Crystal; Space group; Method; Remark; Result
C₃₄H₃₀N₂NiO₁₂; P-1; r²SCAN+rVV10; -; "mean Bader basin volume (N) 12.3 Å³; mean Bader basin volume (H) 4.8 Å³; mean Bader basin volume (Ni) 8.9 Å³; mean Bader basin volume (C) 10.1 Å³; mean Bader basin volume (O) 16.6 Å³"
CoGaGe; Pnma; DFT (r2SCAN); -; "shear modulus 59.3 GPa; Young's modulus 154 GPa; Poisson ratio 0.30; density 7.75 g/cm³; hydrostatic bulk modulus 121 GPa; universal anisotropy index 0.61"
KCeSiS₄; P2₁; r²SCAN+rVV10; -; magnetisation 0.066 T
LaCoSn3; Cmmm; DFT (r2SCAN); -; "sizes of spin moments (with spin-orbit coupling, Co) 0.90 μB; net spin moment (with spin-orbit coupling) 0.87 μB per formula unit"
Y₃CrSe₆; Pnnm; DFT (r2SCAN); -; "nearest neighbours (Cr–Se) 2.48 Å; nearest neighbours (Y–Se) 2.84 Å"
K₄Sc₃GaO₈; R-3m; DFT (r2SCAN); -; "electron mass (in the ab plane) 0.42 m_e; electron mass (along c) 0.95 m_e"
Cs₂Ni₂US₄; C2/m; hybrid DFT (HSE06); -; calculated least direct gap 0.87 eV
Tl3NdY2Se6; C2/m; r²SCAN+rVV10; 4f levels left out; "energy above hull 2 meV/atom; density 6.69 g/cm³; formation energy with spin-orbit coupling -1.566 eV/atom"